formula & system & method & remark & isotropic hf interaction constant a of ⁶⁹Ga [MHz] & axial hyperfine coupling constant b of ⁶⁹Ga (with A∥ = a + 2b) [MHz] \\
\hline
GaN & molybdenum at an interstitial site, charge +1, spin 1/2, about C3v symmetry, nucleus: Ga with 4 N at 1.93 to 1.96 Å, 3.85 Å from the atom with the most spin, mean of 3 alike & DD-PBE0 on HSE06 geometries & the isotropic part lacks core polarization & 21.2 & 1.12 \\